Computed values

Q: What does r2SCAN+rVV10 give for the (100) face of Si2ON2 (Cmc21)?
A: The surface energy is 2.89 J/m².